Compound; Space group; Case; Functional; Remark; Ideal compressive strength σ_c (first local maximum in true stress) [GPa]; Nominal compressive strain at the stress maximum [%]
ruthenium metal (Ru); No. 225; in compression along [100], other stresses relaxed; DFT-PBEsol; "not checked against measurements; in r2SCAN an instability sets in before the peak"; 50.4; 15